First-principles data

Within r²SCAN, Ru2DyGe2 [I4/mmm, tetragonal] is found to have a CIELAB lightness of 72, an a* value of 1, a CIELAB yellow-blue coordinate b* of 4 and a CIELAB chroma of 4.